First-principles data

SrCu$_4$Al$_4$ (I4/m) | DFT (r2SCAN) | spectral extent of optical hyperbolicity: 0.00 eV | ⟨ε$_2$^inter⟩ (800–2500 nm): 36
Ca$_6$MnP$_5$ (P6$_3$/mcm) | r2SCAN+rVV10 | cell volume per atom: 27.0 Å3/atom